DFT results

Task: estimate the HISS result for the point defect W_Ti in rutile titanium dioxide (P4_2/mnm) (M_tot = 0 μ_B at q = +2, M_tot = 1 μ_B at q = +1) (remark: depends on the cell's size; from an extrapolated curve; such barriers missed their lab check, and real ones can be far lower).
Answer: classical e⁻ capture barrier (CCD curve crossing, q_initial = +2) 0.03 eV and activation barrier for capture of an electron at charge +2, Marcus model 0.03 eV

Task: estimate the r2SCAN result for the point defect Pd_Zr in monoclinic zirconia (total magnetic moment 2 μB for q = +2 and 1 μB for q = +1, metastable configuration at q = +1) (remark: the same atoms are lower as another defect; one charge would lose its carrier to a band; the host also self-traps holes; from an extrapolated curve; such barriers missed their lab check, and real ones can be far lower).
Answer: classical hole capture barrier at charge +1 from the configuration coordinate diagram 0.25 eV and Marcus-theory energy barrier to hole capture, initial charge +1 0.25 eV

Q: What does DD-r2SCAN give for the In_Hf–Nb_Hf complex in m-hafnium oxide (total magnetic moment 1 μB for q = -1 and 2 μB for q = -2, metastable configuration at q = -1) (remark: the pair isn't bound at some charges; such barriers missed their lab check, and real ones can be far lower)?
A: The classical e⁻ capture barrier (CCD curve crossing, q_initial = -1) is 0.08 eV and the activation barrier for capture of an electron at charge -1, Marcus model is 0.07 eV.